| Compound | Symmetry | Functional | Formation enthalpy [eV atom⁻¹] |
|---|---|---|---|
| InGaSbAs | R3m | AM05 | -0.16 |